DFT results

BiBS3O12 (C2/c) / r²SCAN shifted to the HSE06 gap / refractive index along the b axis at 589 nm 1.69 / refractive index at 589 nm nearly normal to the bc plane 1.70 / refractive index at 589 nm at 3° to the c axis 1.72
YAcO2Se (P4mm) / r²SCAN shifted to the HSE06 gap / RI at 589 nm (polarization ⊥ c) 2.17 / c-axis refractive index at 589 nm 2.18
MgAl2Te2Se2 (C2) / r²SCAN+rVV10 shifted to the HSE06 gap / refractive index at 589 nm nearly normal to the bc plane 2.57 / refractive index along the b axis at 589 nm 2.57 / refractive index at 589 nm at 8° to the c axis 2.58
CoMn2O4 (P41) / r²SCAN+U shifted to the HSE06 gap / RI at 589 nm (polarization ⊥ c) 3.22 / c-axis refractive index at 589 nm 3.24
SrZn2Br6 (C2/c) / r²SCAN+rVV10 shifted to the HSE06 gap / refractive index at 589 nm nearly normal to the bc plane 1.84 / refractive index along the b axis at 589 nm 1.85 / refractive index at 589 nm at 7° to the c axis 1.87
SrCaMnO4 (I4mm) / r²SCAN+U shifted to the HSE06 gap / RI at 589 nm (polarization ⊥ c) 2.35 / c-axis refractive index at 589 nm 2.32
BaMgCr2O8 (P-3m1) / r²SCAN shifted to the HSE06 gap / RI at 589 nm (polarization ⊥ c) 2.05 / c-axis refractive index at 589 nm 2.01
SnSb6Te10 (R-3m) / r²SCAN+rVV10 shifted to the HSE06 gap / RI at 589 nm (polarization ⊥ c) 4.44 / c-axis refractive index at 589 nm 5.30